Compound	Case	Functional	Remark	Isotropic component of the ¹⁷⁷Hf hyperfine tensor [MHz]	¹⁷⁷Hf anisotropic hyperfine parameter b (A∥ = a + 2b) [MHz]
m-HfO2	nitrogen-on-oxygen substitution complexed with an indium-on-hafnium substitution (N_O–In_Hf), charge +1, spin 1/2, on the O site with 3 Hf at a mean 2.08 Å, about C1 symmetry, nucleus: Hf with 6 O at 2.05 to 2.24 Å and 1 N at 2.25 Å, 2.25 Å from the atom with the most spin	PBEsol on HSE06 geometries	the isotropic part lacks core polarization	-13.8	-0.65